Computed values

a-InZnO (In:Zn = 1:5), H atom (of a hydroxyl; nearest O at 0.991 and 1.79 Å; its O has Zn at 2.01 Å (which has 4 O), Zn at 2.08 Å (5 O), In at 2.25 Å (5 O)) at interstitial H (charge +1; as a hydroxyl; nearest metals Zn at 2.4 Å, In at 2.8 Å, Zn at 2.8 Å, Zn at 2.8 Å and In at 2.9 Å)
functional: r²SCAN
remark: such values missed their lab check, which had only other elements; a learned potential made the glass; includes a lasting rearrangement of the glass
²H quadrupole coupling constant C_Q: 0.218 MHz
EFG tensor asymmetry: 0.02

amorphous In-Ga-Zn oxide (In:Ga:Zn = 1:3:2), H atom (neighbours Ga at 1.67 Å (which has 3 O), Ga at 1.72 Å (3 O); nearest O at 2.69 and 2.78 Å) at an O vacancy holding one H (charge +1; as H on metal; the missing O was bonded to 2 Ga and 1 Zn; nearest metals Ga at 2.0 Å, Ga at 2.0 Å, Zn at 2.9 Å, Ga at 3.2 Å and Ga at 3.3 Å)
functional: HSE06 on r2SCAN geometries
remark: such values missed their lab check, which had only other elements; a learned potential made the glass
²H quadrupole coupling constant C_Q: 0.064 MHz
EFG tensor asymmetry: 0.61

low-density amorphous InGaZnO4 (4.75 g/cm³), H atom (of a hydroxyl; nearest O at 0.977 and 2.00 Å; its O has In at 2.24 Å (which has 6 O), In at 2.25 Å (6 O), In at 2.25 Å (5 O)) at interstitial H (charge +1; as a hydroxyl; nearest metals In at 2.8 Å, In at 2.8 Å, Ga at 2.8 Å, In at 2.9 Å and Ga at 2.9 Å)
functional: r²SCAN
remark: such values missed their lab check, which had only other elements; a learned potential made the glass
²H quadrupole coupling constant C_Q: 0.260 MHz
EFG tensor asymmetry: 0.03

a-InZnO (In:Zn = 1:3), H atom (neighbours Zn at 1.71 Å (which has 3 O), Zn at 1.72 Å (3 O); nearest O at 2.79 and 2.88 Å) at an O vacancy holding one H (charge -1; as H on metal; the missing O was bonded to 1 In and 3 Zn; nearest metals Zn at 2.0 Å, Zn at 2.1 Å, Zn at 2.4 Å, In at 2.5 Å and Zn at 3.1 Å)
functional: r²SCAN
remark: such values missed their lab check, which had only other elements; a learned potential made the glass; it may ionize in a larger cell; metals trap two of the electrons, and in HSE06 such forms are almost never as stable as charge +1; includes a lasting rearrangement of the glass
²H quadrupole coupling constant C_Q: 0.041 MHz
EFG tensor asymmetry: 0.77

amorphous In-Ga-Zn-O (In:Ga:Zn = 3:1:2), H atom (neighbours Zn at 1.63 Å (which has 3 O), Ga at 1.91 Å (4 O), In at 2.33 Å (3 O); nearest O at 2.43 and 2.56 Å) at an O vacancy holding one H (charge -1; as H on metal; the missing O was bonded to 2 In, 1 Ga and 1 Zn; nearest metals Zn at 1.9 Å, Ga at 2.0 Å, In at 2.1 Å, In at 2.4 Å and Ga at 3.4 Å)
functional: r²SCAN
remark: such values missed their lab check, which had only other elements; a learned potential made the glass; it may ionize in a larger cell; metals trap two of the electrons, and in HSE06 such forms are almost never as stable as charge +1
²H quadrupole coupling constant C_Q: 0.050 MHz
EFG tensor asymmetry: 0.69

amorphous In-Ga-Zn-O (In:Ga:Zn = 1:1:4), H atom (neighbours Zn at 1.62 Å (which has 3 O), Zn at 1.80 Å (3 O), Zn at 2.23 Å (4 O); nearest O at 2.46 and 2.82 Å) at an O vacancy holding one H (charge -1; as H on metal; the missing O was bonded to 1 In and 3 Zn; nearest metals Zn at 1.6 Å, Zn at 1.8 Å, In at 2.0 Å, Zn at 2.1 Å and Zn at 3.5 Å)
functional: LAK on r2SCAN geometries
remark: such values missed their lab check, which had only other elements; a learned potential made the glass; it may ionize in a larger cell; metals trap two of the electrons, and in HSE06 such forms are almost never as stable as charge +1
²H quadrupole coupling constant C_Q: 0.056 MHz
EFG tensor asymmetry: 0.62

amorphous In-Ga-Zn-O (In:Ga:Zn = 4:2:3), H atom (of a hydroxyl; nearest O at 0.984 and 1.78 Å; its O has In at 2.24 Å (which has 5 O), In at 2.26 Å (6 O), In at 2.32 Å (6 O)) at interstitial H (charge -1; as a hydroxyl; nearest metals In at 2.3 Å, Zn at 2.5 Å, In at 2.6 Å, Zn at 2.8 Å and In at 2.9 Å)
functional: r²SCAN
remark: such values missed their lab check, which had only other elements; a learned potential made the glass; metals trap two of the electrons, and in HSE06 such forms are almost never as stable as charge +1; includes a lasting rearrangement of the glass
²H quadrupole coupling constant C_Q: 0.239 MHz
EFG tensor asymmetry: 0.02

amorphous In-Ga oxide (In:Ga = 2:1), H atom (neighbours In at 1.91 Å (which has 4 O), In at 1.93 Å (6 O); nearest O at 2.54 and 2.57 Å) at interstitial H (charge -1; as H on metal; nearest metals In at 1.9 Å, In at 1.9 Å, Ga at 2.5 Å, Ga at 2.6 Å and In at 3.2 Å)
functional: LAK on r2SCAN geometries
remark: such values missed their lab check, which had only other elements; a learned potential made the glass; usually not the lowest form at this charge; includes a lasting rearrangement of the glass
²H quadrupole coupling constant C_Q: 0.036 MHz
EFG tensor asymmetry: 0.75

amorphous In-Ga-Zn oxide (In:Ga:Zn = 2:1:1), H atom (neighbours Zn at 1.76 Å (which has 2 O), In at 1.98 Å (5 O); nearest O at 2.57 and 2.75 Å) at an O vacancy holding one H (charge -1; as H on metal; the missing O was bonded to 2 In and 2 Zn; nearest metals Zn at 1.5 Å, In at 2.1 Å, In at 2.2 Å, Zn at 2.4 Å and In at 3.4 Å)
functional: HSE06 on r2SCAN geometries
remark: such values missed their lab check, which had only other elements; a learned potential made the glass; it may ionize in a larger cell; metals trap two of the electrons, and in HSE06 such forms are almost never as stable as charge +1
²H quadrupole coupling constant C_Q: -0.032 MHz
EFG tensor asymmetry: 0.86

amorphous In-Ga-Zn-O (In:Ga:Zn = 10:1:1), H atom (of a hydroxyl; nearest O at 0.985 and 1.75 Å; its O has In at 2.16 Å (which has 6 O), In at 2.16 Å (6 O), Zn at 2.39 Å (5 O)) at interstitial H (charge +1; as a hydroxyl; nearest metals Zn at 2.2 Å, In at 2.5 Å, In at 2.6 Å, In at 2.7 Å and In at 2.9 Å)
functional: LAK on r2SCAN geometries
remark: such values missed their lab check, which had only other elements; a learned potential made the glass
²H quadrupole coupling constant C_Q: 0.226 MHz
EFG tensor asymmetry: 0.02

amorphous In-Ga-Zn-O (In:Ga:Zn = 5:1:6), H atom (of a hydroxyl; nearest O at 1.018 and 1.52 Å; its O has Zn at 2.03 Å (which has 4 O), In at 2.16 Å (5 O)) at interstitial H (charge -1; as a hydroxyl; nearest metals Zn at 2.3 Å, In at 2.6 Å, In at 2.8 Å, Zn at 2.9 Å and In at 2.9 Å)
functional: LAK on r2SCAN geometries
remark: such values missed their lab check, which had only other elements; a learned potential made the glass; it may ionize in a larger cell; metals trap two of the electrons, and in HSE06 such forms are almost never as stable as charge +1
²H quadrupole coupling constant C_Q: 0.149 MHz
EFG tensor asymmetry: 0.02

amorphous In-Zn oxide (In:Zn = 2:1), H atom (neighbours Zn at 1.66 Å (which has 3 O), In at 1.96 Å (4 O); nearest O at 2.45 and 2.47 Å) at interstitial H (charge -1; as H on metal; nearest metals Zn at 1.7 Å, In at 2.0 Å, Zn at 2.7 Å, In at 2.8 Å and In at 3.2 Å)
functional: HSE06 on r2SCAN geometries
remark: such values missed their lab check, which had only other elements; a learned potential made the glass; usually not the lowest form at this charge
²H quadrupole coupling constant C_Q: 0.055 MHz
EFG tensor asymmetry: 0.45